formula; symmetry; case; theory; shortest Er–Ge bond length, q = +1 [angstrom]; Er displacement from the ideal lattice site, charge state +1 [angstrom]; shortest Er–Si bond length, q = 0 [angstrom]; Er displacement from the ideal lattice site, charge state 0 [angstrom]; shortest Er–Si bond length, q = -1 [angstrom]; Er displacement from the ideal lattice site, charge state -1 [angstrom]
GeSi3; P-4m2, #115; Er dopant on a Si site, ordered alloy, 2g site coordinated by 2 Si and 2 Ge, mean distance 2.38 Å; DFT-r2SCAN; 2.65; 0.90; 2.63; 1.46; 2.78; 0.89